First-principles data

Crystal, Symmetry, System, Method, Remark, Result
Ba2PtPdGa6, R-3m, "neutral Pd vacancy, 40-atom cell", HSE06, -, "near-Fermi-level density of states (DOS, window half-width ≈ 0.4 eV) 0.256 states/eV per atom"
CsLiCu2Br4, I222, -, PBEsol, -, electron effective mass 0.55 mₑ
Ta4PtNi(101) surface, P4/mcc, 5.9-Å-thick slab, r²SCAN, -, γ_surf 2.78 J/m²
Fe8Co7Ni, I4/mmm, "neutral Co vacancy (site 2 of 4), 32-atom cell", PBEsol, -, "near-Fermi-level density of states (DOS, window half-width ≈ 0.4 eV) 0.885 states/eV per atom; spin polarisation of the electronic states near the Fermi level -63.80 %; cell spin magnetic moment 67.39 μ_B; largest on-site spin moment 2.795 μ_B"
Rh2CoAl3, P4/mmm, "neutral Rh antisite on the Co site (RhCo), 24-atom supercell", r²SCAN, -, "near-Fermi-level density of states (DOS, window half-width ≈ 0.4 eV) 0.231 states/eV per atom; spin polarisation of the electronic states near the Fermi level 28.18 %; cell spin magnetic moment 1.552 μ_B; largest on-site spin moment 0.802 μ_B"
TaW3S4Se4, Cm, -, LDA, doubtful: it includes the strain energy of another functional's geometry, ΔH_f -0.85 eV per atom
KCuH2, C2/m, "(110) surface, 4.2 Å film", r²SCAN, -, electron affinity 1.66 eV
Hf6ZnGa2, P-62m, "neutral Hf antisite on the Ga site (HfGa), pure-element reservoirs, 27-atom supercell", PET-OMat-S (machine-learned potential), doubtful: it relaxed to a cell whose proportions differ from the given one's by over 8%, E_form 1.77 eV